Simulation summary

aqueous conversion of [Zn(C6H8N3O2)(H2O)3]⁺ (octahedral, singlet, ligand bound by 1 amine N, 1 carboxyl O and 1 ring N, protonated at ring N) to [Zn(C6H8N3O2)(H2O)]⁺ (tetrahedral, singlet, ligand bound by 1 amine N, 1 carboxyl O and 1 ring N, protonated at ring N), balanced by liquid water; ligand, in any protonation state: L-histidinate by ωB97M-V/SMD//B3LYP-D4 with no outer waters (remark: not checked against measurements) => standard Gibbs energy change at 25 °C 19.1 kJ/mol